DFT results

Compound	Space group	Method	Calculated band gap Eg [eV]
Hf5As2N4	R-3m	r2SCAN	0.00